Within PBE, CoNiGe2 (Pmc2_1, #26) is found to have a density of states N(E) averaged over approximately EF ± 0.2 eV of 0.364 states/eV per atom.